Calculated properties

uncovered (110) face of copper, Cl atom (bonded to 2 Cu of the surface) of the adsorbed product of the step SiH2Cl2 → SiH2Cl* + Cl*, coverage = 0.93/nm2 by RPBE ΔSCF on r²SCAN+rVV10 geometries (remark: not checked against measurements; the product may have lower forms) → core-level Cl 2p3/2 binding-energy shift (relative to Cl bonded to Si in gaseous SiH2Cl2, after adding the adsorbate-free surface's work function) -4.02 eV